r²SCAN gives the 193Ir Mössbauer spectrum of Ca2NiIrO6 (C2/m) an Ir Mössbauer ΔEQ of 0.43 mm/s, an Ir-site Vzz of 2.51 ×10²¹ V/m² and an EFG asymmetry parameter η at the Ir site of 0.85.

r2SCAN+rVV10 with HSE06 band edges gives orthorhombic LaAsTe(101) on cubic GeTe(100) (remark: this method missed its lab check) a valence band offset (LaAsTe relative to GeTe) of -0.04 eV.

HSE06 predicts that Sn_Bi in TlBiS2 (R-3m) has a (+/-) level relative to the valence band maximum of 0.57 eV and a (+/-) level's depth below the conduction band minimum of 0.26 eV.

DD-RSH-CAM gives interstitial H in LaPdBi (F-43m) a (0/-) level relative to the valence band maximum of 0.00 eV and a (0/-) level's depth below the conduction band minimum of 0.26 eV.

r2SCAN + SOC predicts that YMnFe (Imma) has an orbital moment μL of Y for spins parallel to the a axis of -0.003 μB, an orbital moment μL of Mn for spins parallel to the a axis of 0.004 μB, an orbital moment μL of Fe for spins parallel to the a axis of 0.055 μB, a m_orb(Y) for M ∥ c of -0.002 μB, a m_orb(Mn) for M ∥ c of 0.003 μB and a m_orb(Fe) for M ∥ c of 0.057 μB.

r2SCAN+rVV10 gives Mg4Se3S (R3m) a lattice vibrational free energy at 298 K of -9 meV/atom.

r²SCAN predicts that the (N_O + V_O) complex in rhombohedral perovskite LaAlO3 (remark: N_O–v_O(+5) may not be converged) has a metastable (5+/4+) level relative to the valence band maximum of 0.02 eV.

r²SCAN predicts that PdIrTe3 (Cmc21) has a magnitude of CQ(Ir) of 112 MHz and a highest Ir NQR frequency of 62.1 MHz.

r2SCAN with HSE06 band edges predicts that S_N in Li8N2Se (I41md) (in the growth that favours it most) (remark: further charges may be stable) has a formation energy (EF = Eg/2) of 0.70 eV.

r²SCAN predicts that Sb47Te24Se29 glass (remark: a learned potential made the glass) has a static relative permittivity εr of 35.343.

r2SCAN + SOC predicts that SrMnZrN3 (P21/m) has a mL(Mn) with the spin axis along [1 0 −0.46] of -0.011 μB and a mL(Mn) with the spin axis along [0.74 0 1] of -0.002 μB.

r2SCAN + SOC predicts that SrGd2F8 (C2/m) has a mL(Gd) with the spin axis along [−0.11 0 1] of 0.014 μB and a Gd orbital moment for magnetization along the b axis of 0.014 μB.